Computed values

ZnLi<sub>6</sub>S<sub>4</sub> (space group P6<sub>3</sub>mc, #186)
functional: PET-OMAD-S (machine-learned potential)
lowest q = 0 optical phonon frequency ν<sub>opt</sub> (minus sign if imaginary): 80.02 cm-1